[PET-OMat-S+D3(BJ) (machine-learned potential)] MgZn6S6Se [R3m]: VRH shear modulus G = 29.32 GPa, aggregate Young's modulus Y (VRH) = 77.34 GPa, elastic stiffness coefficient c11 = 119.4 GPa, elastic stiffness coefficient c12 = 50.55 GPa, elastic stiffness coefficient c13 = 42.89 GPa, elastic stiffness coefficient c33 = 129.7 GPa
[PET-OMat-S (machine-learned potential)] CaPtAl4Ge2 [R-3m, No. 166]: VRH shear modulus G = 33.46 GPa, aggregate Young's modulus Y (VRH) = 86.11 GPa, elastic stiffness coefficient c11 = 116.8 GPa, elastic stiffness coefficient c12 = 37.61 GPa, elastic stiffness coefficient c13 = 49.86 GPa, elastic stiffness coefficient c33 = 98.01 GPa
[PET-OMat-S (machine-learned potential)] Co6CdHg2Si3 [Cmmm, No. 65]: VRH shear modulus G = 67.88 GPa, aggregate Young's modulus Y (VRH) = 177.5 GPa, νH = 0.307, longitudinal sound velocity vl (polycrystalline) = 4.908 km/s, transverse acoustic velocity vT in polycrystalline form = 2.587 km/s, Debye temperature from elastic constants = 366.4 K
[SevenNet-0 (machine-learned potential)] Sc6IrCo5 [Cmmm]: VRH shear modulus G = 39.30 GPa, aggregate Young's modulus Y (VRH) = 108.4 GPa, νH = 0.379, longitudinal sound velocity vl (polycrystalline) = 5.469 km/s, transverse acoustic velocity vT in polycrystalline form = 2.418 km/s, Debye temperature from elastic constants = 325.4 K